{"compound": "(010) Zn4S3Se surface", "space_group": "Cm", "system": "thickness t = 7.7 Å", "method": "PBE0@PBE", "electron affinity [eV]": 2.8}
{"compound": "WO3", "space_group": "P-421m", "system": "neutral O interstitial, 32-atom cell", "method": "DFT-LDA", "largest shift of a host atom [Å]": 0.042}